{"compound": "ScAg2Al", "space_group": "Fm-3m", "method": "r2SCAN", "bulk modulus [GPa]": 105}
{"compound": "SrP", "space_group": "P-62m", "method": "r2SCAN", "bulk modulus [GPa]": 48}